Simulation summary

vdW-DF3-opt2 predicts that ZrTl₂Ga [Fmmm] has a density of states N(E) averaged over approximately EF ± 0.4 eV of 0.390 states/eV per atom.

AM05 gives Zn substituting for Pt in WRhPtNi [I-4m2] (1 in 8) a density of states N(E) averaged over approximately EF ± 0.4 eV of 0.711 states/eV per atom.

BEEF-vdW predicts that a Cd_Ga center in Sc₃GaCN [P-3m1] (1/6 substitution) has a density of states N(E) averaged over approximately EF ± 0.4 eV of 0.582 states/eV per atom.

DFT (PBEsol) gives a V_Sn⁰ center in PdCuSn₄ [Fmmm] (calculated in a cell of 24 atoms) a density of states N(E) averaged over approximately EF ± 0.4 eV of 0.431 states/eV per atom.

r2SCAN meta-GGA gives a Sr_Ba⁰ center in Ba₂SrZn [P4/mmm] (calculated in a cell of 32 atoms) a density of states N(E) averaged over approximately EF ± 0.4 eV of 1.038 states/eV per atom.

SOGGA gives a Ta_Nb center in HfNbMo₂N₄ [P3m1] (1/4 substitution) a density of states N(E) averaged over approximately EF ± 0.4 eV of 0.493 states/eV per atom.

DFT (PBEsol) gives an In_Zn center in BaZn₂Bi₂ [P-3m1] (1/12 substitution) a density of states N(E) averaged over approximately EF ± 0.4 eV of 0.179 states/eV per atom.

DFT (PBEsol) predicts that a V_Se⁰ center (5-fold site) in Sc₆ZrSe₈ [I4/mmm] (calculated in a cell of 30 atoms) has a density of states N(E) averaged over approximately EF ± 0.4 eV of 0.536 states/eV per atom.

r2SCAN+D3(BJ) predicts that a V_Sc⁰ center in MgSc₂Br₆ [C2/m] (calculated in a cell of 27 atoms) has a density of states N(E) averaged over approximately EF ± 0.4 eV of 0.443 states/eV per atom.

r2SCAN meta-GGA predicts that a V_Se⁰ center (next to 1 Ag, 1 Mn and 2 Sn) in AgMnSnSe₄ [Imma] (calculated in a cell of 28 atoms) has a density of states N(E) averaged over approximately EF ± 0.4 eV of 0.316 states/eV per atom, a spin polarization around the Fermi energy of 42.23 %, a total magnetization of the cell of 13.94 μ_B and a largest atomic spin magnetic moment of 3.979 μ_B.

HSE06 hybrid DFT predicts that V₁₂Al₃Ge [Pmmm] has a density of states N(E) averaged over approximately EF ± 0.4 eV of 0.772 states/eV per atom.

HSE06 hybrid DFT predicts that a Ge_C center (next to 4 Ta and 2 W) in Ta₅WC₆ [C2/m] (1/18 substitution) has a density of states N(E) averaged over approximately EF ± 0.4 eV of 0.288 states/eV per atom.

r2SCAN meta-GGA predicts that a P_C center (next to 6 Nb) in Nb₃WAl₂C₂ [P3m1] (1/8 substitution) has a density of states N(E) averaged over approximately EF ± 0.4 eV of 0.385 states/eV per atom.

DFT (PBEsol) predicts that a V_Ti⁰ center in TiAl₂ [I4₁/amd] (calculated in a cell of 24 atoms) has a density of states N(E) averaged over approximately EF ± 0.4 eV of 0.468 states/eV per atom.

MGGAC gives a Br_Se center (site 2 of 4) in Ta₇Se₁₂ [C2/m] (1/24 substitution) a density of states N(E) averaged over approximately EF ± 0.4 eV of 0.447 states/eV per atom.

BLYP gives TiCuAgF₈ [P3m1] a density of states N(E) averaged over approximately EF ± 0.4 eV of 0.694 states/eV per atom, a spin polarization around the Fermi energy of -31.91 % and a largest atomic spin magnetic moment of 0.478 μ_B.